Within DFT (r2SCAN), a Zn interstitial (Zn_i) in cubic ordered In0.25Al0.75P (space group P-43m, cubic) (atomically ordered alloy) is found to have a Bader charge of the Zn atom (defect charge +2) of 0.67 e, a Bader charge of the Zn atom (defect charge +1) of 0.47 e and a Bader charge of the Zn atom (defect charge 0) of -0.07 e.